Calculated properties

amorphous indium gallium oxide with an atomic In:Ga ratio of 2:1, In atom (bonded to 6 O at 2.05 to 2.56 Å), quenched sample no. 5, free of defects; r2SCAN with semicore states (remark: such values missed their lab check, which had only other elements; a learned potential made the glass); ¹¹⁵In C_Q 263 MHz
amorphous phase of In-Ga-Zn-O with 3:1:1 cation stoichiometry, In atom (neighbours O at 2.07, 2.14, 2.15, 2.19 and 2.34 Å; nearest metal In at 3.29 Å; 2.66 Å from the defect) at an O vacancy (charge +2; the missing O was bonded to 4 In; nearest metals In at 2.2 Å, In at 2.6 Å, In at 2.7 Å, In at 3.1 Å and In at 3.6 Å); LAK on r2SCAN geometries (remark: such values missed their lab check, which had only other elements; a learned potential made the glass); ¹¹⁵In C_Q 142 MHz; EFG asymmetry parameter η 0.38
amorphous indium zinc oxide with an atomic In:Zn ratio of 2:1, In atom (bonded to 5 O at 2.05 to 2.28 Å), quenched sample no. 3, free of defects; LAK on r2SCAN geometries (remark: such values missed their lab check, which had only other elements; a learned potential made the glass); ¹¹⁵In C_Q -182 MHz
amorphous In2O3, In atom (bonded to 5 O; 3.44 Å from the defect) at interstitial H (charge -1; as a hydroxyl; nearest metals In at 2.6 Å, In at 2.7 Å, In at 2.9 Å, In at 3.2 Å and In at 3.2 Å); HSE06 on r2SCAN geometries (remark: such values missed their lab check, which had only other elements; a learned potential made the glass; metals trap two of the electrons, and in HSE06 such forms are almost never as stable as charge +1; includes a lasting rearrangement of the glass); ¹¹⁵In C_Q 121 MHz
amorphous phase of In-Ga-Zn-O with 1:4:1 cation stoichiometry, In atom (bonded to 5 O; 2.82 Å from the defect) at interstitial H (charge -1; as a hydroxyl; nearest metals Ga at 2.4 Å, Zn at 2.5 Å, Ga at 2.8 Å, In at 2.8 Å and Zn at 3.0 Å); r²SCAN (remark: such values missed their lab check, which had only other elements; a learned potential made the glass; metals trap two of the electrons, and in HSE06 such forms are almost never as stable as charge +1); ¹¹⁵In C_Q -141 MHz; EFG asymmetry parameter η 0.84
amorphous indium zinc oxide with an atomic In:Zn ratio of 5:1, In atom (bonded to 5 O at 2.07 to 2.16 Å), quenched sample no. 3, free of defects; LAK on r2SCAN geometries (remark: such values missed their lab check, which had only other elements; a learned potential made the glass); ¹¹⁵In C_Q 243 MHz
amorphous phase of In-Ga-Zn-O with 3:2:1 cation stoichiometry, In atom (neighbours O at 2.16, 2.20, 2.23, 2.27 and 2.29 Å; H at 1.84 Å; nearest metal Ga at 3.13 Å; 1.84 Å from the defect) at interstitial H (charge -1; as H on metal; nearest metals In at 1.8 Å, In at 1.9 Å, Ga at 2.9 Å, Ga at 3.0 Å and Ga at 3.1 Å); LAK on r2SCAN geometries (remark: such values missed their lab check, which had only other elements; a learned potential made the glass; usually not the lowest form at this charge; includes a lasting rearrangement of the glass); ¹¹⁵In C_Q -200 MHz; EFG asymmetry parameter η 0.38
amorphous indium gallium oxide with an atomic In:Ga ratio of 1:2, In atom (bonded to 6 O; 2.91 Å from the defect) at interstitial H (charge +1; as a hydroxyl; nearest metals Ga at 2.3 Å, Ga at 2.5 Å, Ga at 2.6 Å, In at 2.8 Å and In at 2.9 Å); HSE06 on r2SCAN geometries (remark: such values missed their lab check, which had only other elements; a learned potential made the glass); ¹¹⁵In C_Q 200 MHz